Simulation summary

| formula | system | functional | result |
|---|---|---|---|
| CHC(CF3)(O)O on Ir(100) | - | rev-vdW-DF2 | net charge of the adsorbed species by Bader analysis -1.09 e; Δφ on adsorption at 1.19 nm² per adsorbate 0.28 eV; highest harmonic wavenumber of the adsorbate 3021 cm^-1 |
| O(ads) on Mo(321) predosed with F to 10.8 atoms per nm² | cell cross-section 1.11 nm^2 | rev-vdW-DF2 | net charge of the adsorbed species by Bader analysis -1.03 e; work function shift upon adsorption 0.27 eV; highest harmonic wavenumber of the adsorbate 533 cm^-1 |
| NH2NH adsorbed on Ru(10-15) precovered with 1.8 PhEt per nm² | 1.69 nm² cell, PhEt: ethylbenzene | rev-vdW-DF2 | net charge of the adsorbed species by Bader analysis -0.35 e; work function shift upon adsorption -0.28 eV; highest harmonic wavenumber of the adsorbate 3346 cm^-1 |
| (CH3)2NNH2 adsorbed on Rh(111) precovered with 1.9 (EtCp) per nm² | 1.57 nm² cell | rev-vdW-DF2 | net charge of the adsorbed species by Bader analysis 0.19 e; work function shift upon adsorption -0.43 eV; highest harmonic wavenumber of the adsorbate 3323 cm^-1 |
| cyclo[CCCHCHCHCH] adsorbed on Si/Ti-terminated C54-TiSi2(131) (axes a < b < c) | - | rev-vdW-DF2 | net charge of the adsorbed species by Bader analysis -1.82 e; Δφ on adsorption at 1.11 nm² per adsorbate -0.25 eV; highest harmonic wavenumber of the adsorbate 3098 cm^-1 |
| NiCp adsorbed on Si-terminated NiSi2(111) precovered with 15.6 Ni per nm² | cell cross-section 1.15 nm^2 | rev-vdW-DF2 | net charge of the adsorbed species by Bader analysis -0.02 e; work function shift upon adsorption -0.58 eV; highest harmonic wavenumber of the adsorbate 3155 cm^-1 |